Computed values

| crystal | symmetry | case | theory | computed band gap [eV] |
|---|---|---|---|---|
| In₂Y₃La | - | slab model of the (110) surface, ~9 Å thick ({10-10} of the parent hexagonal lattice), outermost In replaced by Ga | hybrid DFT (HSE06) | 0.00 |
| In5N2P3 | Cm | (010) surface, 7.8 Å film | DFT (r2SCAN) | 1.11 |
| KCsSiF₂Br₂Cl₂ | F222, No. 22 | - | DD-RSH-CAM | 7.43 |
| VTlCs₂Se₄(001) surface | I4̄2m, No. 121 | thickness t = 11.5 Å | HISS | 1.99 |